First-principles data

formula, case, method, remark, minimum Zn–O bond length [Å], longest Zn-O bond distance [Å], length of the Zn-F bond to the adsorbed species [Å]
clean wurtzite ZnO(10-10), "surface Zn atom (bonded to 3 O, and to F of the adsorbate; 0.1 Å above the adsorbate-free surface's top heavy atom; one of 2 alike) beside the adsorbed product of the step WF6 → WF5* + F*, coverage 0.75 × 10¹⁴ cm⁻²", r2SCAN+rVV10, the product may have lower forms, 1.95, 2.12, 1.90